Computed values

In-Ga-Zn oxide (amorphous, 2:1:2 metal atomic ratio), Zn atom (bonded to 5 O at 2.05 to 2.20 Å), quenched sample no. 2, free of defects | r2SCAN with semicore states (remark: such values missed their lab check; a learned potential made the glass) | electric quadrupole interaction constant C_Q(⁶⁷Zn): -19.1 MHz